DFT results

| Crystal | Symmetry | Method | Remark | Result |
|---|---|---|---|---|
| CsAlC2O6 | #148 | mTASK | doubtful | hole effective mass (harmonic mean over directions) 5.233 m₀ |
| NaBeSb | #129 | GGA-PBEsol | - | hole effective mass (harmonic mean over directions) 0.225 m₀; C11 93.54 GPa; C12 17.89 GPa; C13 20.43 GPa; C33 58.20 GPa |
| BaSrInRh3O8 | #160 | GGA-PBEsol | doubtful | hole effective mass (harmonic mean over directions) 2.714 m₀ |
| NaAu3HfTe4 | P-43m | MS1 | - | hole effective mass (harmonic mean over directions) 0.287 m₀ |
| KSr2SbO | #123 | GGA-PBEsol | - | hole effective mass (harmonic mean over directions) 0.240 m₀; arithmetic mean of the Voigt and Reuss shear moduli 33.53 GPa; Hill-averaged Young's modulus 80.82 GPa; C11 90.74 GPa; C12 34.92 GPa |
| SrBa2Br5Cl | #8 | MS1 | doubtful | hole effective mass (harmonic mean over directions) 1.018 m₀ |
| AgAlSnS4 | I-4 | TASK | - | hole effective mass (harmonic mean over directions) 2.045 m₀ |
| strontium hexafluorogermanate (SrGeF6) | #225 | GGA-PBEsol | doubtful | hole effective mass (harmonic mean over directions) 6.340 m₀ |
| Rb2BiIO6 | Fm-3m | GGA-PBEsol | doubtful: two programs disagree under PBEsol | hole effective mass (harmonic mean over directions) 1.185 m₀ |
| Al2STe2 | Imm2 | r2SCAN meta-GGA | - | hole effective mass (harmonic mean over directions) 0.618 m₀; arithmetic mean of the Voigt and Reuss shear moduli 17.73 GPa; Hill-averaged Young's modulus 43.21 GPa; νH 0.219; polycrystalline P-wave velocity 3.588 km s⁻¹ |
| TiGe3C4 | #156 | r2SCAN meta-GGA | - | hole effective mass (harmonic mean over directions) 0.498 m₀ |
| Cd2Zn3Te5 | #160 | GGA-PBEsol | - | hole effective mass (harmonic mean over directions) 0.209 m₀; arithmetic mean of the Voigt and Reuss shear moduli 18.60 GPa; Hill-averaged Young's modulus 49.12 GPa; C11 70.75 GPa; C12 33.76 GPa |